First-principles data

formula & space group & method & volume [Å³/atom] \\
\hline
CuTiO$_3$ (copper titanate) & Imm2 & r2SCAN+U & 10.1 \\
Hf3Co8Ni4 & Fm-3m & r²SCAN & 12.6 \\